Crystal; System; Theory; Result
reactant complex of the gas-phase abstraction Mo(N(CH3)2)4 + H → Mo(CH3NCH2)(N(CH3)2)3 + H2; spin multiplicity 2; ωB97X-D3(BJ); "ΔS with respect to the free reactants at 298 K and 1 bar -98.8 J/(mol K); Mo···H separation in the additional bonding contact between the reactants 1.69 Å; bond order (Mayer) of the additional Mo···H bonding interaction between the reactants 0.93; Σq_Hirshfeld (atoms of reactant 1) 0.12 e; net spin population on the first reactant fragment 0.99"
product complex of the gas-phase ligand exchange Ir(acac)(CO)2 + AlCl3 → IrCl(CO)2 + Al(acac)Cl2; "singlet; acac: acetylacetonate"; ωB97X-D3(BJ); "ΔS with respect to the free reactants at 298 K and 1 bar -162.8 J/(mol K); Ir···Cl separation in the additional bonding contact between the reactants 2.38 Å; bond order (Mayer) of the additional Ir···Cl bonding interaction between the reactants 0.49; Σq_Hirshfeld (atoms of reactant 1) 0.06 e"
product complex in the Hf(SiHCl2)F3 + HF silylation channel of the gas-phase HfF4 + SiH2Cl2 reaction; spin-zero state; ωB97X-D3(BJ); "ΔS with respect to the free reactants at 298 K and 1 bar -135.8 J/(mol K); Σq_Hirshfeld (atoms of reactant 1) -0.08 e"
reactant-side complex (gas-phase protolysis, Al(CH3)3 + CH3OH → Al(CH3O)(CH3)2 + CH4); spin-zero state; ωB97X-D3(BJ); "ΔS with respect to the free reactants at 298 K and 1 bar -150.3 J/(mol K); Σq_Hirshfeld (atoms of reactant 1) -0.30 e"
product complex of the gas-phase ligand exchange Ru(C2H5)Cp(CO)2 + BH3 → RuHCp(CO)2 + BH2CH2CH3; spin-zero state; ωB97X-D3(BJ); "ΔS with respect to the free reactants at 298 K and 1 bar -143.3 J/(mol K); Ru···B separation in the additional bonding contact between the reactants 2.78 Å; bond order (Mayer) of the additional Ru···B bonding interaction between the reactants 0.18; Σq_Hirshfeld (atoms of reactant 1) 0.26 e"
reactant complex of the gas-phase abstraction Ti(N(CH3)2)4 + CH3 → Ti(CH3NCH2)(N(CH3)2)3 + CH4; spin multiplicity 2; ωB97X-D3(BJ); "ΔS with respect to the free reactants at 298 K and 1 bar -104.1 J/(mol K); Σq_Hirshfeld (atoms of reactant 1) -0.01 e; net spin population on the first reactant fragment 0.04"
reactant complex of the gas-phase ligand exchange Rh(MeCp)(chd) + AlH3 → RhH(chd) + AlH2(MeCp); "singlet; chd: 1,3-cyclohexadiene"; ωB97X-D3(BJ); "ΔS with respect to the free reactants at 298 K and 1 bar -156.6 J/(mol K); Rh···Al separation in the additional bonding contact between the reactants 2.82 Å; bond order (Mayer) of the additional Rh···Al bonding interaction between the reactants 0.25; Σq_Hirshfeld (atoms of reactant 1) 0.33 e"
reactant complex of the gas-phase oxygen transfer Ru(tmm)(CO)2 + N2O → RuO(tmm)(CO)2 + N2; "singlet; tmm: trimethylenemethane"; ωB97X-D3(BJ); "ΔS with respect to the free reactants at 298 K and 1 bar -150.9 J/(mol K); Ru···N separation in the additional bonding contact between the reactants 2.11 Å; bond order (Mayer) of the additional Ru···N bonding interaction between the reactants 0.20; Σq_Hirshfeld (atoms of reactant 1) -0.06 e"
entrance-channel complex of Si(CH3)3(OCH3)(g) + Si(NH2)(OSiH3)3(g) → Si(CH3)3(NHSi(OSiH3)3)(g) + CH3OH(g); "singlet; second reactant: a molecular model of an amino group on oxide; surface modeled: silicon oxynitride"; ωB97X-D3(BJ); "ΔS with respect to the free reactants at 298 K and 1 bar -199.6 J/(mol K); Σq_Hirshfeld (atoms of reactant 1) 0.10 e"
post-reaction complex of the gas-phase protolysis SiH3N(CH3)2 + HCOOH → SiH3OCHO + HN(CH3)2; spin-zero state; ωB97X-D3(BJ); "ΔS with respect to the free reactants at 298 K and 1 bar -172.7 J/(mol K); Σq_Hirshfeld (atoms of reactant 1) 0.16 e"
post-reaction complex for the gas-phase ligand metathesis RuOF4 + AlCl3 → RuOClF3 + AlCl2F; spin-zero state; ωB97X-D3(BJ); "ΔS with respect to the free reactants at 298 K and 1 bar -161.8 J/(mol K); F···Al separation in the additional bonding contact between the reactants 1.80 Å; bond order (Mayer) of the additional F···Al bonding interaction between the reactants 0.60; Σq_Hirshfeld (atoms of reactant 1) 0.05 e"
reactant-side complex (gas-phase protolysis, WOCl4 + CH3OH → WO(CH3O)Cl3 + HCl); spin-zero state; ωB97X-D3(BJ); "ΔS with respect to the free reactants at 298 K and 1 bar -144.4 J/(mol K); Σq_Hirshfeld (atoms of reactant 1) -0.17 e"
post-reaction complex for the gas-phase ligand metathesis Hf(CH3O)4 + AlH3 → HfH(CH3O)3 + AlH2(CH3O); spin-zero state; ωB97X-D3(BJ); "ΔS with respect to the free reactants at 298 K and 1 bar -152.9 J/(mol K); O···Al separation in the additional bonding contact between the reactants 1.83 Å; bond order (Mayer) of the additional O···Al bonding interaction between the reactants 0.65; Σq_Hirshfeld (atoms of reactant 1) 0.16 e"
the product complex of the gas-phase silylation Ru(MeCp)2 + SiH4 → Ru(MeCp)(SiH3) + MeCpH; "singlet; MeCpH: 1-methylcyclopentadiene"; ωB97X-D3(BJ); "ΔS with respect to the free reactants at 298 K and 1 bar -150.3 J/(mol K); C···Si separation in the additional bonding contact between the reactants 2.92 Å; bond order (Mayer) of the additional C···Si bonding interaction between the reactants 0.13; Σq_Hirshfeld (atoms of reactant 1) 0.16 e"
reactant complex of the gas-phase oxidative addition Mo(CH2CHCH2)Cp(CO) + CH3CH2I → Mo(CH2CHCH2)(C2H5)CpI(CO); spin-zero state; ωB97X-D3(BJ); "ΔS with respect to the free reactants at 298 K and 1 bar -183.9 J/(mol K); Σq_Hirshfeld (atoms of reactant 1) -0.20 e"
reactant-side complex (gas-phase ligand exchange, Rh(CH2CHCH2)3 + Al(C2H5)3 → Rh(CH2CHCH2)2(C2H5) + Al(CH2CHCH2)(C2H5)2); spin-zero state; ωB97X-D3(BJ); "ΔS with respect to the free reactants at 298 K and 1 bar -209.6 J/(mol K); Σq_Hirshfeld (atoms of reactant 1) 0.31 e"